## LaF3(0001), ligand transfer F* + TiCl4 → Cl* + TiFCl3, which hands Cl to a top La atom (originally bonded to 9 F), 1.33 nm² cell
r²SCAN+rVV10 results
remark: other bonds change too; the saddle may be that of another motion
Bader charge of the reacting La atom at the transition state: 2.36 e
Bader charge of the reacting F atom at the transition state: -0.74 e
Bader charge of the reacting Ti atom at the transition state: 2.19 e
Bader charge of the reacting Cl atom at the transition state: -0.66 e